At the r2SCAN level, the (0 1 1) CuAu surface [Pmma] shows an E$_{surf}$ of 1.2 J m-2.
According to r2SCAN, Sr$_{7}$CuPd$_{8}$F$_{48}$ [P1] (remark: the magnetic order is undecided) has a total magnetic moment per atom of 0.0 μB/atom.
At the r2SCAN+rVV10 level, CsPrTeBr$_{2}$ [Cmcm] (remark: 4f moments left out) shows a total magnetic moment per atom of 0.0 μB/atom.
According to r2SCAN, the (100) surface of ErPd3Ge2 [C2/m] has an E$_{surf}$ of 1.3 J m-2.
According to r2SCAN+rVV10, K$_{6}$Au$_{2}$HgO$_{2}$ [Fd$\bar{3}$m] has a total magnetic moment per atom of 0.0 μB/atom.
According to r2SCAN, NaNbN$_{2}$ [P2/c] has a density ρ of 4.92 g/cm³, a formation energy ΔE$_{cp}$ relative to the most competing phases of -147 meV/atom and a cohesion energy of 5.27 eV atom⁻¹.
At the HSE06 level, reidite (ZrSiO4) [I41/a] shows a theoretical minimum direct energy gap of 6.14 eV, a density ρ of 5.19 g/cm³ and a formation energy ΔE$_{cp}$ relative to the most competing phases of 78 meV/atom. When ZrSiO4 (I41/a) is measured, the density is 5.19 g/cm³ (scheelite type).
According to r2SCAN, the (10$\bar{1}$7) La$_{2}$CuTe surface [R$\bar{3}$m] has a work function of 3.4 eV.
At the r2SCAN level, Li$_{2}$GdSiO$_{3}$N [Cm] shows an atomic volume of 10 Å³/atom.
At the r2SCAN level, Al$_{2}$Mo$_{3}$O$_{12}$ [Pbcn] shows an atomic volume of 15 Å³/atom.
According to LDA, CrRe3N2 [Amm2] (compare: mixture) has a V$_{0}$ (LDA) of 10.54 Å³/atom, a formation energy in the local density approximation of -0.447 eV atom⁻¹ and a maximum atomic moment m$_{max}$ within the LDA of 0.00 μ_B.
According to r2SCAN+rVV10, the (02$\bar{2}$1) KBa$_{6}$SrBi$_{3}$Te$_{3}$ surface [R3] has an E$_{surf}$ of 0.6 J m-2.